Simulation summary

Sm2ZrS5 [Pnma] by DFT-r2SCAN -> average vibrational frequency of the samarium atoms 109 cm^-1, average vibrational frequency of the zirconium atoms 169 cm^-1, average vibrational frequency of the sulfur atoms 244 cm^-1
PaS2I [Pmmn] by r2SCAN+rVV10 -> average vibrational frequency of the protactinium atoms 111 cm^-1, average vibrational frequency of the sulfur atoms 240 cm^-1, average vibrational frequency of the iodine atoms 79 cm^-1
delafossite LaCuO2 [R-3m, no. 166] by DFT-r2SCAN -> average vibrational frequency of the lanthanum atoms 129 cm^-1, average vibrational frequency of the copper atoms 163 cm^-1, average vibrational frequency of the oxygen atoms 391 cm^-1
Ag2GaBSe4 [I-4, no. 82] by DFT-r2SCAN -> average vibrational frequency of the silver atoms 73 cm^-1, average vibrational frequency of the gallium atoms 172 cm^-1, average vibrational frequency of the boron atoms 515 cm^-1, average vibrational frequency of the selenium atoms 163 cm^-1
BaSrTiO4 [I4mm, no. 107] by DFT-r2SCAN -> average vibrational frequency of the barium atoms 119 cm^-1, average vibrational frequency of the strontium atoms 125 cm^-1, average vibrational frequency of the titanium atoms 298 cm^-1, average vibrational frequency of the oxygen atoms 362 cm^-1
Ca2NbWO6 [P21/c, no. 14] by r2SCAN+U -> average vibrational frequency of the calcium atoms 203 cm^-1, average vibrational frequency of the niobium atoms 258 cm^-1, average vibrational frequency of the tungsten atoms 170 cm^-1, average vibrational frequency of the oxygen atoms 413 cm^-1
CoGa(BO3)2 [R-3] by r2SCAN+U -> average vibrational frequency of the cobalt atoms 343 cm^-1, average vibrational frequency of the gallium atoms 228 cm^-1, average vibrational frequency of the boron atoms 903 cm^-1, average vibrational frequency of the oxygen atoms 575 cm^-1
silver cobalt oxide (AgCoO2) [P63/mmc, no. 194] by r2SCAN+U -> average vibrational frequency of the silver atoms 141 cm^-1, average vibrational frequency of the cobalt atoms 352 cm^-1, average vibrational frequency of the oxygen atoms 533 cm^-1
Zr2FePdBi2 [I-42d, no. 122] by DFT-r2SCAN -> average vibrational frequency of the zirconium atoms 162 cm^-1, average vibrational frequency of the iron atoms 209 cm^-1, average vibrational frequency of the palladium atoms 149 cm^-1, average vibrational frequency of the bismuth atoms 109 cm^-1
La3YO6 [Ia-3] by DFT-r2SCAN -> average vibrational frequency of the lanthanum atoms 145 cm^-1, average vibrational frequency of the yttrium atoms 176 cm^-1, average vibrational frequency of the oxygen atoms 344 cm^-1
Bi(SeO3)Cl [P212121] by DFT-r2SCAN -> average vibrational frequency of the bismuth atoms 91 cm^-1, average vibrational frequency of the selenium atoms 245 cm^-1, average vibrational frequency of the chlorine atoms 146 cm^-1, average vibrational frequency of the oxygen atoms 409 cm^-1
Li3Ni2SbO6 [C2/m, no. 12] by r2SCAN+U -> average vibrational frequency of the lithium atoms 311 cm^-1, average vibrational frequency of the nickel atoms 235 cm^-1, average vibrational frequency of the antimony atoms 243 cm^-1, average vibrational frequency of the oxygen atoms 442 cm^-1